GaAlSb<sub>2</sub> (R3m), (11-20) surface plane, 6.6 Å thin film | HSE06 | ionization potential (IP) 5.15 eV
CuSe<sub>2</sub> (copper diselenide) (Pnnm), (100) surface plane, 12.7 Å thin film | PET-MAD-S 1.6 (machine-learned potential) | surface energy γ 0.42 J/m^2
TiSi (titanium monosilicide) (Cmmm), (010) surface plane, 4.1 Å thin film | r²SCAN | electronic density of states near the Fermi level (within about 0.2 eV) 0.398 states/eV per atom
TaW (Cmmm), neutral interstitial nitrogen, 32 atoms per supercell | r²SCAN | electronic density of states near the Fermi level (within about 0.4 eV) 0.584 states/eV per atom
2H-tungsten ditelluride, two-dimensional structure, number of layers: 1 | PBE0@PBE | ionization potential (IP) 5.23 eV
PtPdS<sub>4</sub> (P2/m) | LDA (remark: doubtful: it includes the strain energy of another functional's geometry) | formation energy -0.47 eV atom⁻¹
Sc<sub>5</sub>AlN<sub>6</sub> (C2/m), (100) surface plane, 4.7 Å thin film | PBE | surface energy γ 2.90 J/m^2
Ru<sub>3</sub>Ga (P6<sub>3</sub>/mmc), (0001) surface plane, 6.5 Å thin film | SevenNet-l3i5 (machine-learned potential) | surface energy γ 1.97 J/m^2
zinc-blende GaN (F-43m) | mBJ | calculated band gap 2.91 eV [measured: band gap = 3.27 eV (sphalerite)]
LaYTa2O8 (P2), Zr substituting for Ta (site 1 of 2), 1 in 4 | optB88-vdW (remark: doubtful) | total magnetic moment per cell 0.000 μ_B | maximum site-projected spin moment 0.000 μ_B
Ir<sub>5</sub>CoAl<sub>6</sub> (Cmmm) | r²SCAN | electronic density of states near the Fermi level (within about 0.4 eV) 0.191 states/eV per atom | spin polarization around the Fermi energy 36.11 % | maximum site-projected spin moment 1.160 μ_B
Fe2Ni (I4/mmm), neutral Fe vacancy, under -0.5% of biaxial strain in the (001) plane, 27-atom cell | LDA | mean outward NN displacement Δr around the defect -0.032 Å | maximum change in position of a host atom 0.106 Å
GaP (gallium phosphide) (R-3m), neutral gallium antisite on the phosphorus site, +0.75% biaxial strain in the (0001) plane, 28-atom supercell | PBEsol | mean outward NN displacement Δr around the defect 0.076 Å | maximum change in position of a host atom 0.087 Å
Li3Ag (Fm-3m), neutral Ag vacancy, 32-atom cell, Ag-rich | optB88-vdW (remark: doubtful: it includes the strain energy of another functional's geometry) | formation energy 1.09 eV
NbS<sub>2</sub>Br<sub>2</sub> (P-1) | HSE06@PBE | calculated direct band gap 2.392 eV
SiO<sub>2</sub> (silica), film with its surfaces parallel to the (110) planes, around 11 angstroms thick, outermost oxygen swapped out for sulfur | PBEsol | average nearest-neighbour interatomic distance 1.656 Å | geometric thickness (center to center of the outermost atoms) 11.23 Å | substituent–host NN distance in the slab 1.937 Å